Simulation summary

In(OH)₃ (R3c) / r2SCAN+rVV10 / volume: 9 Å³/atom